CaGeF in R-3m, at 300 K by r2SCAN => frequency below which heat is carried in 100 nm grains (50%) 80 cm-1, frequency below which heat is carried in 100 nm grains (90%) 168 cm-1
CuBO2 in I-42d, No. 122 by r2SCAN => elastic constant (C11) 337 GPa, elastic constant (C12) 173 GPa, elastic constant (C13) 175 GPa, elastic constant (C33) 319 GPa, elastic constant (C44) 73.6 GPa, elastic constant (C66) 92.6 GPa
GeAsS in Pnna, No. 52, CB electrons by HSE06+SOC => Seebeck coefficient at 600 K (doping 1e+18 per cm³) -652 μV/K, Seebeck coefficient at 600 K (doping 1e+19 per cm³) -454 μV/K, Seebeck coefficient at 600 K (doping 1e+20 per cm³) -263 μV/K, Seebeck coefficient at 600 K (doping 1e+21 per cm³) -99 μV/K
Pd3Te2 in Cmcm, No. 63 by r2SCAN => plasma energy (a) 5.3 eV, plasma energy (b) 3.5 eV, plasma energy (c) 5.5 eV
CaSnB2S6 in R-3, at 300 K by r2SCAN => lattice thermal conductivity (a) 2.7 W/(m K), lattice thermal conductivity (b) 2.7 W/(m K), lattice thermal conductivity (c) 2.0 W/(m K)
yttrium oxytungstate in P212121, No. 19 by r2SCAN => rms displacement at 298 K (O, a) 0.085 Å, rms displacement at 298 K (O, b) 0.085 Å, rms displacement at 298 K (O, c) 0.081 Å
RbC2N7O6 in P-1, No. 2 by HSE06 => electronic permittivity 2.37, refractive index 1.54, birefringence 0.093, reflectance below the gap 0.045, electronic polarisability 16.3 Å³ per formula unit
Be4Si2O7(OH)2 in Cmc21, No. 36, CB electrons by HSE06+SOC => highest power factor over relaxation time (300 K) 3.0 ×10¹⁰ W/(m K² s), highest power factor over relaxation time (600 K) 8.3 ×10¹⁰ W/(m K² s), highest power factor over relaxation time (900 K) 15 ×10¹⁰ W/(m K² s)
LaTa3O9 in P21/m, No. 11, CB electrons by HSE06+SOC => Seebeck coefficient at 600 K (doping 1e+18 per cm³) -630 μV/K, Seebeck coefficient at 600 K (doping 1e+19 per cm³) -433 μV/K, Seebeck coefficient at 600 K (doping 1e+20 per cm³) -247 μV/K, Seebeck coefficient at 600 K (doping 1e+21 per cm³) -95 μV/K
AgCu2AsS4 in I-42m, at 300 K by r2SCAN => lattice thermal conductivity (a) 1.3 W/(m K), lattice thermal conductivity (b) 1.3 W/(m K), lattice thermal conductivity (c) 0.99 W/(m K)
AcBrClF in R3m, No. 160, 600 K by r²SCAN+rVV10 => median free path (heat carriers) 8.6 nm, median speed (heat carriers) 2.2 km/s, median lifetime (heat carriers) 3.1 ps
Sr6Te3Se2S in C2/m, No. 12 by r²SCAN+rVV10 => mean phonon frequency (Sr) 112 cm-1, mean phonon frequency (Te) 96 cm-1, mean phonon frequency (Se) 118 cm-1, mean phonon frequency (S) 176 cm-1